DFT results

Q: What does HSE06 give for KMg₄As₃ in R-3m (in the unit cell of KMg₄Sb₃)?
A: The nearest-neighbor distance averaged over all atoms is 2.820 Å and the average As-site bond length (first coordination sphere) is 2.860 Å.